Computed values

film of Nb₃Mg on a-Al₂O₃ / DFT (r2SCAN) (remark: a learned potential made the glass) / workfunction of the detached gate metal: 3.455 eV / unrelaxed W_sep: 2.130 J m⁻²
film of crystalline TiWC₂ on a-HfSiO₄, interfacial oxygen 2 nm⁻² / DFT (r2SCAN) (remark: a learned potential made the glass) / workfunction of the detached gate metal: 5.109 eV / unrelaxed W_sep: 1.830 J m⁻²
Sn3Mo on amorphous ZrO2 / DFT (r2SCAN) (remark: a learned potential made the glass) / workfunction of the detached gate metal: 4.316 eV / unrelaxed W_sep: 0.429 J m⁻²
crystalline HfTaN2 on amorphous HfO2 with 4.5 O/nm² between them / DFT (r2SCAN) (remark: a learned potential made the glass) / workfunction of the detached gate metal: 5.982 eV
film of W₃Au on a-Al₂O₃ / DFT (r2SCAN) (remark: a learned potential made the glass) / workfunction of the detached gate metal: 4.449 eV / unrelaxed W_sep: 1.417 J m⁻²
film of largely disordered Zr₃Mo on a-ZrO₂, interfacial oxygen 7 nm⁻² / DFT (r2SCAN) (remark: a learned potential made the glass) / workfunction of the detached gate metal: 3.624 eV
film of CoMg on a-HfO₂ / DFT (r2SCAN) (remark: a learned potential made the glass) / workfunction of the detached gate metal: 3.428 eV / unrelaxed W_sep: 1.927 J m⁻²
film of crystalline MoWN₂ on a-HfO₂, interfacial oxygen 2 nm⁻² / DFT (r2SCAN) (remark: a learned potential made the glass) / workfunction of the detached gate metal: 4.854 eV / unrelaxed W_sep: 3.463 J m⁻²
film of crystalline MoZrN₂ on a-Al₂O₃ / DFT (r2SCAN) (remark: a learned potential made the glass) / workfunction of the detached gate metal: 2.899 eV / unrelaxed W_sep: 2.028 J m⁻²
Ni3Ir on amorphous HfO2 / DFT (r2SCAN) (remark: a learned potential made the glass) / workfunction of the detached gate metal: 4.418 eV / unrelaxed W_sep: 1.983 J m⁻²
film of crystalline Mo₃AlC₄ on a-HfO₂, interfacial oxygen 4.5 nm⁻² / DFT (r2SCAN) (remark: a learned potential made the glass) / workfunction of the detached gate metal: 5.219 eV
film of largely disordered LaTi on a-Al₂O₃ / DFT (r2SCAN) (remark: a learned potential made the glass) / workfunction of the detached gate metal: 2.768 eV / unrelaxed W_sep: 4.062 J m⁻²
crystalline Au3Ta on amorphous HfO2 / DFT (r2SCAN) (remark: a learned potential made the glass) / workfunction of the detached gate metal: 4.717 eV / unrelaxed W_sep: 2.310 J m⁻²
film of OsY on a-Al₂O₃ / DFT (r2SCAN) (remark: a learned potential made the glass) / workfunction of the detached gate metal: 2.821 eV / unrelaxed W_sep: 2.688 J m⁻²
film of crystalline HfTaC₂ on a-HfSiO₄ / DFT (r2SCAN) (remark: a learned potential made the glass) / workfunction of the detached gate metal: 3.233 eV / unrelaxed W_sep: 1.442 J m⁻²
film of Ir₃Sr on a-ZrO₂ / DFT (r2SCAN) (remark: a learned potential made the glass) / workfunction of the detached gate metal: 2.546 eV / unrelaxed W_sep: 2.297 J m⁻²